Calculated properties

SevenNet-l3i5 (machine-learned potential) run on In2AsPS6 (Imm2) finished: highest zone-center phonon frequency of the computed cell = 578.4 1/cm, mixing enthalpy with respect to Immm InPS3 and Immm InAsS3 = 2.463 meV per atom
PBEsol run on orthorhombic AgCl2I2LiTl2 (Pmm2) finished: highest zone-center phonon frequency of the computed cell = 288.5 1/cm
PBEsol run on orthorhombic Ca3CdO2S2 (Pmm2) finished: highest zone-center phonon frequency of the computed cell = 427.0 1/cm
rev-vdW-DF2 run on trigonal zirconium tungstate (ZrW2O8) (P-3m1) finished: highest zone-center phonon frequency of the computed cell = 1017 1/cm
PBEsol run on Sr6TiMnSn2O14 (Amm2) finished: highest zone-center phonon frequency of the computed cell = 881.9 1/cm, maximum local spin moment = 2.453 Bohr magnetons
PET-MAD-S 1.6 (machine-learned potential) run on orthorhombic InNScZn (Cmcm) finished: highest zone-center phonon frequency of the computed cell = 505.2 1/cm
MACE-MPA-0 (machine-learned potential) run on monoclinic InNb2O8Sb (C2) finished: highest zone-center phonon frequency of the computed cell = 700.1 1/cm
PET-OMAD-S (machine-learned potential) run on rhombohedral Au2LiSn3Sr3 (R32) finished: highest zone-center phonon frequency of the computed cell = 376.0 1/cm
HSE06 run on HfTiZr2Co2Si4 (C222) (remark: doubtful: the result may have an error that comes from the set-up or the analysis) finished: highest zone-center phonon frequency of the computed cell = 507.8 1/cm
MACE-MPA-0 (machine-learned potential) run on tetragonal Lu2O8PSb (P-42m) finished: highest zone-center phonon frequency of the computed cell = 876.7 1/cm
r2SCAN run on cubic Fe4Ge3Mn (Im-3m) (remark: doubtful) finished: highest zone-center phonon frequency of the computed cell = 262.7 1/cm, M_orb for the most magnetic atomic species = 0.015 Bohr magnetons, mixing enthalpy with respect to Im-3m Mn5Ge3 and Im-3m Fe5Ge3 = 16.41 meV per atom
SevenNet-0 (machine-learned potential) run on Sr4Ti2MoRuO12 (I4/mmm) finished: highest zone-center phonon frequency of the computed cell = 733.1 1/cm, mixing enthalpy with respect to P4/mmm Sr2TiRuO6 and P4/mmm Sr2TiMoO6 = -4.580 meV per atom